Calculated properties

Task: estimate the DD-PBE0 on HSE06 geometries result for the complex formed by the Al vacancy and a Zn substitutional on Al (V_Al–Zn_Al) in alpha-Al2O3 (charge -2, spin 1, about C1 symmetry, nucleus: Zn with 6 O at 1.93 to 2.20 Å, part of the defect, 3.75 Å from the atom with the most spin) (remark: the isotropic part lacks core polarization).
Answer: a_iso(⁶⁷Zn) -11.2 MHz and b(⁶⁷Zn) (hyperfine convention A∥ = a + 2b) 1.62 MHz

Task: estimate the DD-PBE0 on HSE06 geometries result for a Pb substitutional on Zn (Pb_Zn) in wurtzite ZnO (charge +1, spin 1/2, about C3v symmetry, nucleus: Zn with 4 O at 1.96 to 2.02 Å, 5.19 Å from the atom with the most spin) (remark: the isotropic part lacks core polarization).
Answer: a_iso(⁶⁷Zn) 1.01 MHz and b(⁶⁷Zn) (hyperfine convention A∥ = a + 2b) 0.17 MHz

Task: estimate the r2SCAN on HSE06 geometries result for Hf on Al's site next to Zn on Al's site in wurtzite AlN (P63mc) (charge +1, spin 1/2, about Cs symmetry, nucleus: Zn with 4 N at 1.96 to 2.19 Å, part of the defect, 2.19 Å from the atom with the most spin) (remark: the isotropic part lacks core polarization).
Answer: a_iso(⁶⁷Zn) -47.5 MHz and b(⁶⁷Zn) (hyperfine convention A∥ = a + 2b) 9.35 MHz

Q: What does r2SCAN on HSE06 geometries give for As on N's site next to Zn on Ga's site in wurtzite GaN (P63mc) (charge 0, spin 1/2, about Cs symmetry, nucleus: Zn with 3 N at 1.96 Å and 1 As at 2.37 Å, part of the defect, 2.37 Å from the atom with the most spin) (remark: the isotropic part lacks core polarization)?
A: The a_iso(⁶⁷Zn) is -32.2 MHz and the b(⁶⁷Zn) (hyperfine convention A∥ = a + 2b) is 12.1 MHz.

Task: estimate the PBEsol on HSE06 geometries result for a W substitutional on In (W_In) in InGaZnO4 (P2/m) (Ga and Zn ordered in rows, charge +2, spin 1/2, on the In site with 6 O at a mean 2.19 Å, about Ci symmetry, nucleus: Zn with 4 O at 1.96 to 2.06 Å, 3.58 Å from the atom with the most spin, mean of 2 alike) (remark: sensitive to the k-mesh; the isotropic part lacks core polarization).
Answer: a_iso(⁶⁷Zn) 2.51 MHz and b(⁶⁷Zn) (hyperfine convention A∥ = a + 2b) 0.28 MHz

Task: estimate the HSE06 result for Zn on In's site next to Zr on In's site in bixbyite In2O3 (Ia-3) (charge +1, spin 1/2, on the In site with 6 O at a mean 2.19 Å and the In site with 6 O at a mean 2.19 Å, about C1 symmetry, nucleus: Zn with 5 O at 2.05 to 2.18 Å, part of the defect, 2.67 Å from the atom with the most spin) (remark: the isotropic part lacks core polarization).
Answer: a_iso(⁶⁷Zn) -16.6 MHz and b(⁶⁷Zn) (hyperfine convention A∥ = a + 2b) 1.07 MHz